| Crystal | Space group | Method | Theoretical lowest direct bandgap [eV] | experiment |
|---|---|---|---|---|
| SnO2 | C2221 | HSE06@PBE | 3.862 | SnO2 (rutile, P42/mnm): band gap 3.7 eV |